amorphous HfO2 at an OH density of 6.7 per nm² on which Ru(cymene)(chd) has bound as O-Ru(cymene)(chd·H)* by taking H from a surface O-H*, reaction Ru(cymene)(chd·H)* + H2 → RuH(cymene)* + chd·H2, slab cell with a surface area of 1.19 nm² / r2SCAN+rVV10 (remark: not checked against measurements; a lower path may exist; an unconfirmed saddle; one patch of a glass that a learned potential made) / activation barrier relative to the adsorbed state 1.24 eV / apparent activation energy relative to the separated reactants 1.11 eV
O-terminated TiN(111) with 1 ML O on the sites of the next N layer and H on 1/3 of the O atoms, reaction Ru(C6H6)(chd) → Ru(C6H6)* + chd (Ru(C6H6)(chd) = (benzene)(1,3-cyclohexadiene)ruthenium), slab cell with a surface area of 0.93 nm² / optB88-vdW//r2SCAN+rVV10 (remark: not checked against measurements; a structure isn't fully relaxed) / reaction energy with the products still adsorbed, referenced to the separated reactants 0.57 eV / desorption energy E_des of the gas-phase product 0.70 eV